Task: estimate the HSE06 result for triclinic ordered Ge₀.₅SiSn₀.₅PbC₂ (No. 1) (+1% axial strain along [001] at fixed cross-section).
Answer: lowest ω_opt(Γ) (< 0 if imaginary) 91.19 cm^-1

Task: estimate the r²SCAN result for Nb2CN (P3m1).
Answer: lowest ω_opt(Γ) (< 0 if imaginary) 120.0 cm^-1

Task: estimate the r2SCAN+D3(BJ) result for KBe2BO3F2 (R32).
Answer: lowest ω_opt(Γ) (< 0 if imaginary) 83.91 cm^-1, average high-frequency dielectric constant 2.179, long-wavelength refractive index n∞ averaged over polarisation directions 1.476 and extraordinary minus ordinary refractive index -0.080
When it is measured, the refractive index is 1.477 (single crystal, at 656.3 nm, in the basal plane) and the size of the birefringence is 0.0848 (single crystal, at 546 nm).

Task: estimate the GGA-PBEsol result for triclinic LuMoO₄F (No. 2).
Answer: lowest ω_opt(Γ) (< 0 if imaginary) 61.50 cm^-1, average high-frequency dielectric constant 3.387 and long-wavelength refractive index n∞ averaged over polarisation directions 1.840

Task: estimate the GGA-PBEsol result for rhombohedral MoSiC₂ (No. 160).
Answer: lowest ω_opt(Γ) (< 0 if imaginary) 134.9 cm^-1

Q: What does GGA-PBEsol give for MgCdSi2As4 (I-4)?
A: The lowest ω_opt(Γ) (< 0 if imaginary) is 55.38 cm^-1.

Q: What does GGA-PBEsol give for orthorhombic ordered W₀.₅Mo₀.₅Ru₂Ag (No. 38)?
A: The lowest ω_opt(Γ) (< 0 if imaginary) is 68.05 cm^-1, the e-ph coupling constant is 0.636 and the average distance an electron travels between collisions at 300 K is 2.321 nm.

Task: estimate the r²SCAN result for tetragonal Cs₂YbCl₄ (No. 139) (at 3 gigapascals).
Answer: lowest ω_opt(Γ) (< 0 if imaginary) 46.06 cm^-1

Task: estimate the HSE06 result for orthorhombic Sc₃Pt₂Al (No. 71) (under biaxial strain of -2% in the (001) plane).
Answer: lowest ω_opt(Γ) (< 0 if imaginary) 56.62 cm^-1

Q: What does r²SCAN give for R-Nb2O5 (C2/m) (-1% uniaxial strain along [010])?
A: The lowest ω_opt(Γ) (< 0 if imaginary) is 123.8 cm^-1, the average high-frequency dielectric constant is 4.702 and the long-wavelength refractive index n∞ averaged over polarisation directions is 2.168.
Measurements on unstrained Nb2O5 (B, C2/c) find a refractive index of 2.64 (at 632.8 nm).

Task: estimate the r²SCAN result for NaLa2TaO6 (P21/c) (+0.75% shear strain between [010] and [100]).
Answer: lowest ω_opt(Γ) (< 0 if imaginary) 62.46 cm^-1

Task: estimate the rev-vdW-DF2 result for tetragonal AgCu₂AsTe₄ (No. 121).
Answer: lowest ω_opt(Γ) (< 0 if imaginary) 19.87 cm^-1

Task: estimate the GGA-PBEsol result for tetragonal ordered In₀.₇₅Ga₀.₂₅Sb (No. 121).
Answer: lowest ω_opt(Γ) (< 0 if imaginary) 38.87 cm^-1

Task: estimate the GGA-PBEsol result for cubic ordered Ga₀.₂₅Al₀.₇₅N (No. 215) (at 20 gigapascals).
Answer: lowest ω_opt(Γ) (< 0 if imaginary) 242.2 cm^-1, Tr(κL)/3 at 300 K 165.3 W m-1 K-1 and average lattice thermal conductivity of the isotopically pure crystal at 300 K 178.2 W m-1 K-1

Q: What does r²SCAN give for tetragonal VPt (No. 123) (uniaxial [001] strain of -2%)?
A: The lowest ω_opt(Γ) (< 0 if imaginary) is 179.5 cm^-1.

Q: What does HSE06 give for MoSi2-type Au₂Al?
A: The lowest ω_opt(Γ) (< 0 if imaginary) is 87.04 cm^-1.

Q: What does vdW-DF-cx give for ε-elemental iron?
A: The lowest ω_opt(Γ) (< 0 if imaginary) is 249.0 cm^-1.

Q: What does r²SCAN give for orthorhombic GaAl₃N₃P (No. 38) (at 1.5 gigapascals)?
A: The lowest ω_opt(Γ) (< 0 if imaginary) is 116.3 cm^-1.

Q: What does r²SCAN give for trigonal Ba₂Zn₂O₂SeTe (No. 156)?
A: The lowest ω_opt(Γ) (< 0 if imaginary) is 42.45 cm^-1, the average high-frequency dielectric constant is 5.252 and the long-wavelength refractive index n∞ averaged over polarisation directions is 2.292.

Task: estimate the r²SCAN result for monoclinic Si₃C₂ (No. 8) (under biaxial strain of +1.6% in the (001) plane).
Answer: lowest ω_opt(Γ) (< 0 if imaginary) 167.2 cm^-1

Q: What does GGA-PBEsol give for Pd4CuIn3 (P4/mmm)?
A: The lowest ω_opt(Γ) (< 0 if imaginary) is 57.86 cm^-1, the basal-plane resistivity due to electron-phonon scattering at 300 K is 8.559 μΩ cm, the phonon resistivity ρph parallel to c at T = 300 K is 10.36 μΩ cm, the e-ph coupling constant is 0.327 and the average distance an electron travels between collisions at 300 K is 13.61 nm.

Q: What does EAM (force field) give for orthorhombic Co₄CuAgAl₂ (No. 65) (+4.5% biaxial strain parallel to (001), zero out-of-plane strain)?
A: The lowest ω_opt(Γ) (< 0 if imaginary) is 53.94 cm^-1.

Q: What does LDA give for CsBaBr3 (I4/mcm)?
A: The lowest ω_opt(Γ) (< 0 if imaginary) is -31.00 cm^-1.

Task: estimate the PET-OMat-S (machine-learned potential) result for stannite Cu₂HgSnS₄ (uniaxial [110] strain of +1%).
Answer: lowest ω_opt(Γ) (< 0 if imaginary) 43.34 cm^-1